When an antimony substitutional on tantalum in MoTaS₄ (R3m, #160) (1 in 4) is calculated with PET-OMat-S (machine-learned potential) (remark: doubtful: it includes the strain energy of another functional's geometry), the substitutional energy is 4.97 eV.

When a germanium substitutional on gallium (site 1 of 2) in GaMg₃ (R3̄m, #166) (1 in 8) is calculated with MS0 (remark: doubtful: it includes the strain energy of another functional's geometry), the substitutional energy is 0.07 eV.

We ran PBEsol on a gold substitutional on platinum (site 3 of 4) in Sn₂Pt₉Hf (P4/mmm, #123) (1 in 36) and found that its substitutional energy is 0.62 eV.

We ran GAM on a gold substitutional on magnesium (4-fold site) in Ag₄YMg₆ (P6̄m2, #187) (1 in 18) (remark: doubtful: it includes the strain energy of another functional's geometry) and found that its substitutional energy is -0.31 eV.

We ran r²SCAN on a titanium substitutional on tantalum in hexagonal TaB₂ (1 in 8) and found that its substitutional energy is -1.63 eV.

When a sodium substitutional on barium in Ruddlesden-Popper ZrBa₂O₄ (I4/mmm, #139) (1 in 10) is calculated with PBEsol, the substitutional energy is 4.39 eV.

We ran HSE06 on an arsenic substitutional on cadmium in wurtz-stannite CdAg₂SiS₄ (1 in 4) (remark: doubtful: it includes the strain energy of another functional's geometry) and found that its substitutional energy is 2.80 eV.

We ran r²SCAN on a zinc substitutional on thallium (next to 3 F and 3 O) in Tl₃TeO₃F₃ (R3, #146) (1 in 9) and found that its substitutional energy is 0.29 eV.

When a carbon substitutional on boron in GaRh₅Sc₂B₂ (P4/mbm, #127) (1 in 8) is calculated with HSE06, the substitutional energy is 2.19 eV.

When Re substituting for Fe in rhombohedral BiFeO3 (R3c) (1 in 8) is calculated with r²SCAN, the substitutional energy is 1.63 eV.

When Bi substituting for As (next to 4 Y and 2 Zr) in Y3ZrAs4 (Cmmm) (1 in 16) is calculated with r2SCAN+SOC (remark: doubtful: it includes the strain energy of another functional's geometry), the substitutional energy is 1.94 eV.

We ran vdW-DF3-opt2 on a tin substitutional on aluminum (12-fold site) in Al₆Co₅ (C2/m, #12) (1 in 18) (remark: doubtful: it includes the strain energy of another functional's geometry) and found that its substitutional energy is 1.06 eV.

When a gallium substitutional on selenium (site 1 of 2) in SeS₂ (P1, #1) (1 in 12) is calculated with r2SCAN+D3(BJ) (remark: doubtful: it includes the strain energy of another functional's geometry), the substitutional energy is 0.20 eV.

When a titanium substitutional on yttrium in FeYSi (P4/nmm, #129) (1 in 8) is calculated with OFR2 (remark: doubtful: it includes the strain energy of another functional's geometry), the substitutional energy is 0.35 eV.

We ran rMS-RPBEl on a magnesium substitutional on silicon (9-fold site) in Nb₅Si₃ (Fmmm, #69) (1 in 12) (remark: doubtful: it includes the strain energy of another functional's geometry) and found that its substitutional energy is 3.46 eV.

When a lead substitutional on tin in SnZnNbTi (Pmmm, #47) (1 in 8) is calculated with r2SCAN+SOC (remark: doubtful: it includes the strain energy of another functional's geometry), the substitutional energy is 0.82 eV.

When a gallium substitutional on indium (site 2 of 3) in In₂Pt₃ (P6₃/mmc, #194) (1 in 16) is calculated with r2SCAN+SOC (remark: doubtful: it includes the strain energy of another functional's geometry), the substitutional energy is -0.04 eV.

We ran LDA on a chlorine substitutional on selenium in Y₈SiSe₃S₄ (R3̄m, #166) (1 in 6) (remark: doubtful: it includes the strain energy of another functional's geometry) and found that its substitutional energy is 0.58 eV.

When a sulfur substitutional on boron in Ir₃YB₂ (P6/mmm, #191) (1 in 12) is calculated with PET-MAD-S 1.6 (machine-learned potential), the substitutional energy is 1.05 eV.

We ran rev-vdW-DF2 on a gallium substitutional on germanium (site 1 of 3) in AgPd₃La₂Ge₄ (C222, #21) (1 in 12) (remark: doubtful: it includes the strain energy of another functional's geometry) and found that its substitutional energy is -0.16 eV.

When Sn substituting for Ni in NiTa2O6 (P42/mnm) (1 in 4) is calculated with r²SCAN, the substitutional energy is 1.64 eV.

When a lead substitutional on sodium (site 1 of 2) in RhInNa₂O₄ (P2/m, #10) (1 in 8) is calculated with HSE06 (remark: doubtful: it includes the strain energy of another functional's geometry), the substitutional energy is 4.07 eV.

When Hf substituting for Zr in Zr2Zn3In3 (Pmmm) (1 in 8) is calculated with PBEsol, the substitutional energy is 0.50 eV.

When a phosphorus substitutional on indium in tetragonal InAgS₂ (1 in 8) is calculated with PBEsol, the substitutional energy is 2.42 eV.